| formula | symmetry | method | result |
|---|---|---|---|
| SrNi | Cmcm | r2SCAN | nearest neighbours (Ni–Ni) 2.26 Å; nearest neighbours (Sr–Ni) 3.00 Å |
| orthorhombic Au2Na4SbAs | Amm2 | r²SCAN shifted to the HSE06 gap | calculated onset above band gap 0.28 eV; onset of direct absorption at 10 per μm 1.20 eV; direct absorption at 589 nm 22 per μm; efficiency of an ideal solar cell 0.5 μm thick by direct absorption 21.7 % |
| tetragonal AgCrTi2 | P4/mmm | r2SCAN | bulk modulus 110 GPa |
| monoclinic PtCuLa2O6 | P2_1/m | r2SCAN | hole mass (along b) 1.2 m_e; hole mass (along a) 1.4 m_e |